DFT results

reaction RuO(cod)* → RuO* + cod* on Ru(0001), cod: 1,5-cyclooctadiene by optB88-vdW//rev-vdW-DF2 (remark: the same calculation in rev-vdW-DF2 missed its lab check; the saddle has no imaginary mode on a rigid slab; DFT didn't follow the whole path) → transition-state energy relative to the adsorbed reactant 1.56 eV